According to HSE06 on r²SCAN geometries, an In atom (neighbours O at 2.07, 2.15, 2.23, 2.24, 2.25 and 2.34 Å; nearest metal Ga at 3.09 Å; 4.01 Å from the defect) at an O vacancy (charge +1; the missing O was bonded to 2 In and 1 Zn; nearest metals In at 2.1 Å, In at 2.1 Å, Zn at 2.7 Å, Zn at 3.6 Å and Zn at 3.7 Å) in amorphous InGaZnO4 of low density (5.53 g/cm³) (remark: not checked against measurements; a learned potential made the glass; it may ionize in a larger cell; this method's Ga and In couplings were 30 to 70% too small in two measured radicals; the isotropic part lacks core polarization; this form is never the stable one in HSE06) has a ¹¹⁵In isotropic hyperfine coupling constant of 70.6 MHz, a ¹¹⁵In hyperfine interaction along the principal axis of weakest coupling of 70.4 MHz, a ¹¹⁵In A-tensor principal value (middle by absolute value) of 70.5 MHz and a ¹¹⁵In A-tensor principal value (largest by absolute value) of 71.0 MHz.
According to r2SCAN, an In atom (neighbours O at 2.09, 2.09, 2.10 and 2.19 Å; nearest metal Zn at 2.99 Å; 2.03 Å from the defect) with the most spin in its sphere at an O vacancy (charge +1; the missing O was bonded to 2 In and 2 Zn; nearest metals In at 2.0 Å, Zn at 2.1 Å, In at 2.2 Å, Zn at 2.9 Å and Zn at 3.5 Å) in amorphous oxide of In and Zn in the atomic ratio 1:2 (remark: not checked against measurements; a learned potential made the glass; it may ionize in a larger cell; this method's Ga and In couplings were 30 to 70% too small in two measured radicals; the isotropic part lacks core polarization; this form is never the stable one in HSE06) has a ¹¹⁵In isotropic hyperfine coupling constant of 1160 MHz, a ¹¹⁵In hyperfine interaction along the principal axis of weakest coupling of 1117 MHz, a ¹¹⁵In A-tensor principal value (middle by absolute value) of 1120 MHz and a ¹¹⁵In A-tensor principal value (largest by absolute value) of 1242 MHz.
According to LAK on r²SCAN geometries, an In atom (neighbours O at 2.10, 2.12, 2.14, 2.17 and 2.23 Å; nearest metal Ga at 3.15 Å; 2.13 Å from the defect) at an O vacancy (charge +1; the missing O was bonded to 1 In and 2 Ga; nearest metals Ga at 1.7 Å, In at 2.1 Å, Ga at 2.3 Å, Ga at 3.2 Å and Ga at 3.7 Å) in a-InGaZnO (In:Ga:Zn = 2:3:1) (remark: not checked against measurements; a learned potential made the glass; the isotropic part lacks core polarization; this form is never the stable one in HSE06) has a ¹¹⁵In isotropic hyperfine coupling constant of 285 MHz, a ¹¹⁵In hyperfine interaction along the principal axis of weakest coupling of 261 MHz, a ¹¹⁵In A-tensor principal value (middle by absolute value) of 262 MHz and a ¹¹⁵In A-tensor principal value (largest by absolute value) of 331 MHz.
At the LAK on r²SCAN geometries level, an In atom (neighbours O at 2.02, 2.05, 2.14, 2.25, 2.43 and 2.46 Å; nearest metal Ga at 3.09 Å; 3.33 Å from the defect) at interstitial H (charge 0; as H on metal; nearest metals Zn at 1.7 Å, Zn at 1.9 Å, Zn at 2.7 Å, In at 3.0 Å and Zn at 3.1 Å) in amorphous In-Ga-Zn oxide (In:Ga:Zn = 3:1:2) (remark: a learned potential made the glass; the structure isn't a minimum in HSE06; the isotropic part lacks core polarization; this form is never the stable one in HSE06) shows a ¹¹⁵In isotropic hyperfine coupling constant of -25.1 MHz, a ¹¹⁵In hyperfine interaction along the principal axis of weakest coupling of -24.4 MHz, a ¹¹⁵In A-tensor principal value (middle by absolute value) of -25.2 MHz and a ¹¹⁵In A-tensor principal value (largest by absolute value) of -25.7 MHz.
According to HSE06 on r²SCAN geometries, an In atom (neighbours O at 2.02, 2.05 and 2.07 Å; nearest metal Zn at 3.10 Å; 1.91 Å from the defect) with the most spin in its sphere at an O vacancy (charge +1; the missing O was bonded to 1 In and 2 Zn; nearest metals Zn at 1.8 Å, In at 1.9 Å, Zn at 1.9 Å, Zn at 2.9 Å and In at 3.0 Å) in a-InGaZnO (In:Ga:Zn = 1:1:4) (remark: not checked against measurements; a learned potential made the glass; this method's Ga and In couplings were 30 to 70% too small in two measured radicals; the isotropic part lacks core polarization; this form is never the stable one in HSE06) has a ¹¹⁵In isotropic hyperfine coupling constant of 1287 MHz, a ¹¹⁵In hyperfine interaction along the principal axis of weakest coupling of 1212 MHz, a ¹¹⁵In A-tensor principal value (middle by absolute value) of 1214 MHz and a ¹¹⁵In A-tensor principal value (largest by absolute value) of 1436 MHz.
According to r2SCAN, an In atom (neighbours O at 2.09, 2.11, 2.17, 2.18 and 2.24 Å; nearest metal Ga at 3.10 Å; 2.15 Å from the defect) at an O vacancy (charge +1; the missing O was bonded to 1 In and 2 Ga; nearest metals Ga at 1.8 Å, Ga at 2.0 Å, In at 2.1 Å, Ga at 3.6 Å and Ga at 3.6 Å) in amorphous oxide of In and Ga in the atomic ratio 1:5 (remark: not checked against measurements; a learned potential made the glass; this method's Ga and In couplings were 30 to 70% too small in two measured radicals; the isotropic part lacks core polarization; this form is never the stable one in HSE06) has a ¹¹⁵In isotropic hyperfine coupling constant of 523 MHz, a ¹¹⁵In hyperfine interaction along the principal axis of weakest coupling of 499 MHz, a ¹¹⁵In A-tensor principal value (middle by absolute value) of 502 MHz and a ¹¹⁵In A-tensor principal value (largest by absolute value) of 569 MHz.
According to LAK on r²SCAN geometries, an In atom (neighbours O at 2.09, 2.12, 2.19, 2.20, 2.33 and 2.38 Å; nearest metal Ga at 3.26 Å; 6.25 Å from the defect) at an O vacancy holding one H (charge 0; as H on metal; the missing O was bonded to 1 In and 2 Ga; nearest metals Ga at 1.6 Å, Ga at 1.7 Å, In at 2.9 Å, Ga at 3.1 Å and Ga at 3.2 Å) in amorphous oxide of In and Ga in the atomic ratio 1:2 (remark: not checked against measurements; a learned potential made the glass; the isotropic part lacks core polarization; this form is never the stable one in HSE06) has a ¹¹⁵In isotropic hyperfine coupling constant of 51.5 MHz, a ¹¹⁵In hyperfine interaction along the principal axis of weakest coupling of 49.1 MHz, a ¹¹⁵In A-tensor principal value (middle by absolute value) of 49.4 MHz and a ¹¹⁵In A-tensor principal value (largest by absolute value) of 56.2 MHz.
At the r2SCAN level, an In atom (neighbours O at 2.04, 2.08, 2.09, 2.22 and 2.29 Å; nearest metal Ga at 3.24 Å; 5.14 Å from the defect) at an O vacancy (charge +1; the missing O was bonded to 3 Ga; nearest metals Ga at 2.0 Å, Ga at 2.0 Å, Ga at 2.4 Å, In at 3.4 Å and Ga at 3.7 Å) in amorphous In-Ga oxide (In:Ga = 1:1) (remark: not checked against measurements; a learned potential made the glass; it may ionize in a larger cell; this method's Ga and In couplings were 30 to 70% too small in two measured radicals; the isotropic part lacks core polarization; this form is never the stable one in HSE06) shows a ¹¹⁵In isotropic hyperfine coupling constant of 324 MHz, a ¹¹⁵In hyperfine interaction along the principal axis of weakest coupling of 320 MHz, a ¹¹⁵In A-tensor principal value (middle by absolute value) of 321 MHz and a ¹¹⁵In A-tensor principal value (largest by absolute value) of 332 MHz.